Compound; Space group; Case; Method; Remark; Result
Ba2GeO2Te2; P21/m; -; r2SCAN meta-GGA; doubtful; reciprocal of the direction-averaged inverse hole effective mass 0.821 mₑ
CaIrGa4; Pmma; -; r2SCAN+SOC; doubtful: it includes the strain energy of another functional's geometry; E_form -0.55 eV/atom
Au2AgCuIn; R3m; -; PET-MAD-S 1.6 (machine-learned potential); -; average volume per atom 17.5 Å³ per atom
ordered Ni3Zn0.5Cd0.5O7; R3; -; HSE06 hybrid DFT; -; "ρ 5.288 g/cm^3; mean nearest-neighbour (NN) spacing 1.845 Å; a 7.362 Å; c-axis lattice parameter 15.13 Å; average distance between Zn and its 4 nearest neighbours 2.023 Å; average distance between Cd and its 4 nearest neighbours 2.119 Å"
Mn2Fe5Co; P-6m2; (11-20) surface plane, t_film = 4.9 Å; GGA-PBEsol; doubtful: the cells may differ in a second way, such as a distortion that only some of them made, so their differences needn't come from the stated change; net magnetic moment μ 2.33 μ_B/atom
TaMo7; R-3m; (10-10) surface plane, t_film = 6.4 Å; r2SCAN+D3(BJ); -; electronic density of states near the Fermi level (within about 0.2 eV) 0.891 states/eV per atom
ScGaAl4N6; P3m1; O(N) center (site 2 of 6), 1 out of 24; DFT-LDA; doubtful: it includes the strain energy of another functional's geometry; substitution energy -0.85 eV
M-type LuTaO4; C2/c; Ru(Lu) center, 1 out of 4; MS-B86bl; doubtful: it includes the strain energy of another functional's geometry; substitution energy 9.35 eV
Mg6SiCTe2; Fm-3m; -; DFT-LDA; -; bulk modulus 60 GPa
La2ZnVO6; R-3; (11-20) surface plane, t_film = 8.4 Å; GGA-PBEsol; -; valence band maximum below the vacuum level 3.68 eV
Ca4MgTe3S2; Imm2; -; mBEEF; doubtful: the cell and its end members may not have kept one structure; energy relative to the composition-weighted average of Ca4MgS5 and Ca4MgTe5 in their Immm forms 56.67 meV per atom
ordered Mg0.5Zn0.5S0.5Se0.5; P63mc; V(S)⁰ center, supercell of 32 atoms; r2SCAN meta-GGA; -; "calculated largest E_g near the Fermi energy 2.197 eV; calculated occupied-unoccupied gap 2.197 eV"
CaAu2AgAl2; P-3m1; (11-20) surface plane, t_film = 6.6 Å; HSE06 hybrid DFT; -; calculated band-gap energy 0.00 eV
NaBi2TaO6; R3; Ta(Na)⁰ center, supercell of 40 atoms; HSE06 hybrid DFT; -; "calculated largest E_g near the Fermi energy 1.591 eV; calculated occupied-unoccupied gap 1.151 eV; net spin magnetic moment per cell 2 Bohr magnetons; maximum local spin moment 0.826 Bohr magnetons"
Ga2AlP2As; P3m1; Sn(P) center (site 3 of 4), 1 out of 12; GGA-PBEsol; -; "calculated largest E_g near the Fermi energy 0.778 eV; calculated occupied-unoccupied gap 0.000 eV"
Na2HSI; P-1; Bi(S) center, 1 out of 6; DFT-LDA; doubtful; "net spin magnetic moment per cell 0.111 Bohr magnetons; maximum local spin moment 0.056 Bohr magnetons"
PbSn2Te3; Immm; (010) surface plane, t_film = 12.7 Å; SCAN; doubtful: it includes the strain energy of another functional's geometry; surface energy γ 0.18 J/m²
La3NTeSe; P21/m; -; PET-OMAD-S (machine-learned potential); -; average volume per atom 29.6 Å³ per atom
AuGaBrI3; P1; sheet, 1 layer; r2SCAN+D3(BJ); -; E_form -0.58 eV/atom
WAu3; Fm-3m; -; GGA-PBEsol; -; E_form 0.52 eV/atom
Ca2Mg3Ag; P63/mmc; Hg(Ag) center, 1 out of 6; HSE06 hybrid DFT; -; substitution energy -0.53 eV
ordered YCd0.5Mg0.25Zn0.25AsO; I-42m; -; r2SCAN+D3(BJ)-ATM; -; CBM effective mass 1.03 mₑ
Ta2WC3; I4/mmm; (001) surface plane, t_film = 13.2 Å; r2SCAN meta-GGA; -; surface energy γ 1.35 J/m²
ordered In0.875Al0.125P0.125Sb0.875; Pm; -; GGA-PBEsol; -; electronic density of states near the Fermi level (within about 0.4 eV) 0.394 states/eV per atom